Calculated properties

r²SCAN predicts that the ordered Ti3Ge0.5Si0.5 (100) surface [P-4] has a specific surface energy of 1.9 J/m2.
HSE06 predicts that Mg4O10Ti3 [I41/a] has a net magnetic moment μ of 0.0 μB/atom.
r²SCAN gives the Mg3Te12TlZn8 (1-10) surface [P1] a specific surface energy of 0.3 J/m2.
HSE06 predicts that Ba4Bi2S7 [R-3m] has a calculated Eg^dir of 1.45 eV.
r²SCAN predicts that AlF6Ru [P21/c] has a V/N of 11 Å³/atom.
DD-r2SCANH predicts that (N2O)(CF4)2(PF5)5 [R3m] has an offset of the lowest direct gap above the band gap computed with DD-r²SCANH of 0.00 eV.
r²SCAN gives Cd4Ta2O9 [P21/c] a density of 8.56 g/cm^3, an energy relative to the most stable decomposition products of 17 meV/atom and a cohesion energy of 5.20 eV atom⁻¹.
r²SCAN gives LuO3Rh [R3c] a compression modulus of 181 GPa.
r²SCAN predicts that the Li2MgO2 (100) surface [Ibca] has a specific surface energy of 1.4 J/m2.
the study of a defect (r2SCAN, along one configuration coordinate) gives the N_O defect in AlO4Pa [I41/amd] a Huang-Rhys factor of the defect of 25.6.
r²SCAN gives AlCsSe2 [C2/c] a shear modulus μ of 7 GPa and a modulus of elasticity in tension of 19 GPa.
HSE06 predicts that CrLiO4Si [Pnma] has a V/N of 10 Å³/atom.